Computed values

We ran DFT-r2SCAN on delafossite AgScO2 and found that its density is 5.57 g/cm³, its energy above competing phases is -32 meV/atom and its cohesive energy is 5.64 eV/atom.
We ran DFT-r2SCAN on Li8Au in I4/mmm, tetragonal and found that its density is 2.58 g/cm³, its energy above competing phases is 13 meV/atom, its cohesive energy is 1.95 eV/atom and its states at Fermi level is 0.39 per eV per atom.
We ran r²SCAN+rVV10 on KGe2N3 in Cmc21, orthorhombic and found that its density is 4.83 g/cm³, its energy above competing phases is -91 meV/atom and its cohesive energy is 4.24 eV/atom.
In the lab, ZnSnP2 (I-42d) shows a density of 4.53 g/cm³ (chalcopyrite, from lattice constants). When chalcopyrite zinc tin phosphide in I-42d, tetragonal is calculated with r²SCAN+rVV10, the density is 4.57 g/cm³, the energy above competing phases is -31 meV/atom and the cohesive energy is 3.32 eV/atom.